DFT results

[HSE06+BSE] FrLi3S2 (space group #164), -1% biaxial strain in the (10-10) plane: Eb (lowest direct exciton) = 0.918 eV, refractive index at λ = 589 nm from the Bethe–Salpeter equation = 2.111
[r2SCAN-L] CdScAsS (space group #160): mean atomic volume = 27.0 A^3/atom
[r2SCAN+D3(BJ)-ATM] Al4CO4 (space group Cmc21), +2% uniaxial strain along [010]: lowest ω_opt(Γ) (< 0 if imaginary) = 155.5 cm^-1, orientationally averaged electronic relative permittivity εr,∞ = 3.132, static refractive index n(0) averaged over directions = 1.770 [experimental value: unstrained Al4CO4 (orthorhombic): refractive index 2.01 (at 589 nm, greatest principal value)]
[PBEsol] Ga4Se3S5 (space group #1), +2.4% biaxial strain in the (001) plane, other dimensions held: calculated minimum direct band gap = 0.893 eV
[LDA] InAl3Sb3As (space group #156): G_Hill = 28.32 GPa, aggregate Young's modulus Y (VRH) = 72.71 GPa, C11 = 95.63 GPa, C12 = 40.80 GPa, C13 = 28.40 GPa, C33 = 117.7 GPa
[PET-OMat-S (machine-learned potential)] Hf2CrN (space group #164): ΔHf = -0.69 eV/atom
[HSE06] AgTl2TaO4 (space group #8): theoretical density = 7.997 g/cc, average nearest-neighbor distance ⟨dNN⟩ = 2.075 Å, cell length a = 10.36 Å, cell parameter along the b axis = 6.261 Å, cell length c = 5.771 Å, conventional unit cell angle β = 122.3 deg
[BEEF-vdW] AgIn5 (space group P-62m): calculated bandgap = 0.00 eV
[MVS] FeNbO4 (space group Pnc2) (remark: not the ground state): net magnetic moment μ = 0.83 μB per atom
[PBEsol] VPd2Al (space group Fm-3m) (remark: not the ground state): mean atomic volume = 14.3 A^3/atom
[PBEsol] Ga4AlBP6 (space group #156): lowest ω_opt(Γ) (< 0 if imaginary) = 52.10 cm^-1
[PET-OMAD-S (machine-learned potential)] CsLi2TeI (space group I4mm) (remark: without LO-TO splitting): highest Γ-point phonon frequency = 345 cm^-1
[optB88-vdW] Mo5S2Se6Te2 (space group #156) (remark: doubtful: it includes the strain energy of another functional's geometry): ΔHf = -0.42 eV/atom
[PET-MAD-S 1.6 (machine-learned potential)] Sr2Ag3In (space group #8): lowest ω_opt(Γ) (< 0 if imaginary) = 53.68 cm^-1
[HSEsol] Li4RaSb2 (space group #166), -0.5% biaxial strain in the (0001) plane: mean atomic volume = 24.6 A^3/atom
[PET-OMat-S (machine-learned potential)] LaTi2SnC (space group #123): G_Hill = 46.57 GPa, aggregate Young's modulus Y (VRH) = 119.6 GPa, C11 = 188.5 GPa, C12 = 94.45 GPa, C13 = 30.97 GPa, C33 = 157.9 GPa